First-principles data

SrCeO3 [Pnma] by DFT-PBE → density 5.64 g/cm³, energy above competing phases 10 meV/atom, cohesive energy 6.24 eV/atom [experiment: density 5.81 g/cm³ (orthorhombic perovskite, 298 K, theoretical density from lattice parameters, X-ray diffraction)]
Fe₂MnCr₂B₂ [#38] by DFT-r2SCAN → largest atomic moment 3.04 μB, magnetisation 1.24 T, size of the spin polarisation at Fermi level 42 %, lead of parallel spins over the best other order 9 meV per magnetic atom
RhMn₂KO₆ [#193] by DFT-r2SCAN → net moment 0.00 μB per atom
Cs2AgSbF6 [P4/nmm], no spin by r²SCAN+rVV10 → energy of formation -2.47 eV per atom